r²SCAN gives Ru<sub>2</sub>Ge in No. 62 a theoretical density of 11.06 g/cm^3, an E<sub>compound</sub> − E<sub>competing</sub> phases of 98 meV atom⁻¹, a cohesive energy of the solid of 5.57 eV/atom and a density of states at the Fermi energy of 0.79 per eV per atom.

r²SCAN predicts that Sr<sub>3</sub>Sn<sub>2</sub>O<sub>7</sub> in No. 139 has a theoretical density of 5.96 g/cm^3, an E<sub>compound</sub> − E<sub>competing</sub> phases of 14 meV atom⁻¹ and a cohesive energy of the solid of 5.21 eV/atom.

r²SCAN predicts that LiSc<sub>7</sub>Hf<sub>40</sub> in No. 189 (NSP calculation) has a theoretical density of 11.52 g/cm^3, a cohesive energy of the solid of 5.90 eV/atom and a density of states at the Fermi energy of 0.60 per eV per atom.

r²SCAN predicts that LaAu<sub>3</sub>Zn<sub>2</sub> in No. 63 has a theoretical density of 11.77 g/cm^3, an E<sub>compound</sub> − E<sub>competing</sub> phases of 33 meV atom⁻¹, a cohesive energy of the solid of 3.44 eV/atom and a density of states at the Fermi energy of 0.37 per eV per atom.